First-principles data

r²SCAN gives ZrRuCo4 in F-43m (-1% equibiaxial strain in (001)) a density of states N(E) averaged over approximately EF ± 0.2 eV of 0.952 states/eV per atom, a near-EF spin polarization of -51.20 % and a maximum spin magnetic moment on a single atom of 1.723 μB.
LDA gives Pt8Cu in I4/mmm (fixed Rh8Cu cell) a density of states N(E) averaged over approximately EF ± 0.2 eV of 1.119 states/eV per atom.